How well do first-principles methods describe elpasolite Rb2NaCuF6?

Lattice constant a. Measurements give 8.368 Å (cubic elpasolite). Calculations give 8.345 Å with DFT-r2SCAN and 8.388 Å with DFT-PBEsol.